DFT results

- C₁₀H₁₆ClNO₄ (P2₁/m, no. 11): r²SCAN+rVV10 mean Bader charge on carbon atoms 0.01 e, mean Bader charge on hydrogen atoms 0.12 e, mean Bader charge on oxygen atoms -1.06 e, mean Bader charge on nitrogen atoms -1.15 e, mean Bader charge on chlorine atoms 3.32 e
- Ba₄GaO (Pmn2₁, no. 31): r²SCAN mean Bader charge on barium atoms 0.91 e, mean Bader charge on gallium atoms -2.13 e, mean Bader charge on oxygen atoms -1.49 e